Calculated properties

When TmMn₄Ge (Cmcm, #63) is calculated with DFT-r2SCAN (remark: 4f moments left out; the magnetic order is undecided), the highest magnetic moment on any atom is 3.70 Bohr magnetons, the spontaneous magnetization is 0.00 T and the magnitude of the spin polarisation P at the Fermi energy is 0.0 %.